DFT results

With r²SCAN+rVV10, we obtain for C8H8Br2O2 (space group P21/c) a hole mass (at 15° from a) of 3.4 m_e, a hole mass (at 15° from the normal to the ab plane) of 10 m_e and a hole mass (along b) of 11 m_e.
With r²SCAN+rVV10, we obtain for KAcPo2 (space group R-3m, rhombohedral) a hole mass (in the ab plane) of 0.62 m_e and a hole mass (along c) of 1.7 m_e.
With r²SCAN+rVV10, we obtain for NaScBr3 (space group P-1, triclinic) a hole mass (at 6° from the normal to the ac plane) of 4.7 m_e and a hole mass (at 7° from c) of 15 m_e.
Calculations on AgBiF4 (space group I41md, tetragonal) with r2SCAN yield a hole mass (in the ab plane) of 9.3 m_e.
With r²SCAN+rVV10, we obtain for AlSbO3 (space group P212121, orthorhombic) a hole mass (along b) of 3.1 m_e, a hole mass (along c) of 4.6 m_e and a hole mass (along a) of 19 m_e.
With r²SCAN+rVV10, we obtain for C6H6NO6P (space group P21, monoclinic) a hole mass (along b) of 0.75 m_e.
Calculations on Na2YBiS4 (space group P2/m, monoclinic) with r2SCAN yield a hole mass (at 6° from a) of 0.31 m_e, a hole mass (along b) of 1.6 m_e and a hole mass (at 6° from the normal to the ab plane) of 1.7 m_e.
Calculations on CoBPO4(OH)2 (space group P3121, trigonal) with r²SCAN+U yield a hole mass (along c) of 20 m_e.
Calculations on Mg2MnGaN4 (space group Pmn21, orthorhombic) with r2SCAN yield a hole mass (along a) of 0.87 m_e, a hole mass (along c) of 1.5 m_e and a hole mass (along b) of 7.7 m_e.
With r²SCAN+rVV10, we obtain for Ba3OSeS (space group P21/m, monoclinic) a hole mass (along b) of 0.65 m_e, a hole mass (at 4° from a) of 1.6 m_e and a hole mass (at 4° from the normal to the ab plane) of 9.9 m_e.
Calculations on Tl3ScPu2Se6 (space group C2/m, monoclinic) with r²SCAN+rVV10 yield a hole mass (along b) of 31 m_e.
Calculations on AgCoF4 (space group Cmmm) with r²SCAN+U yield a hole mass (along a) of 1.7 m_e, a hole mass (along c) of 6.2 m_e and a hole mass (along b) of 7.8 m_e.